bcc Fe in Im-3m, Re at a substitutional site (Re<sub>Fe</sub>), 1-in-32 replacement / DFT (r2SCAN) (remark: doubtful: it includes the strain energy of another functional's geometry) / energy of substitution -0.05 eV
LuNi<sub>2</sub>B<sub>2</sub>C in I4/mmm, substitutional Ag impurity at the Ni site (Ag<sub>Ni</sub>), 1-in-10 replacement / SevenNet-0 (machine-learned potential) / energy of substitution 1.70 eV
Ta2NbAl9 in Fmmm, Hf substituting for Ta, 1 in 6 / PET-OMAD-S (machine-learned potential) / energy of substitution -0.22 eV
Ca<sub>2</sub>CuO<sub>2</sub>Br<sub>2</sub>, substitutional Se impurity at the Br site (Se<sub>Br</sub>) in a sheet, 1-in-8 replacement / optB88-vdW (remark: doubtful: it includes the strain energy of another functional's geometry) / energy of substitution 2.17 eV
PtTe in R-3m, substitutional Au impurity at the Pt site (Au<sub>Pt</sub>), 1-in-14 replacement / MACE-MPA-0 (machine-learned potential) (remark: doubtful: it includes the strain energy of another functional's geometry) / energy of substitution 0.76 eV
Na<sub>3</sub>AsS<sub>4</sub> in I-43m, substitutional Sn impurity at the As site (Sn<sub>As</sub>), 1-in-4 replacement / DFT (PBE) / energy of substitution 0.45 eV
LaYAl<sub>2</sub>O<sub>6</sub> in R32, substitutional Si impurity at the Al site (Si<sub>Al</sub>), 1-in-8 replacement / DFT (PBEsol) / energy of substitution 3.36 eV
GeSiO4 in C2, Cl substituting for O (site 5 of 5), 1 in 24 / DFT-LDA (remark: doubtful: it includes the strain energy of another functional's geometry) / energy of substitution 5.21 eV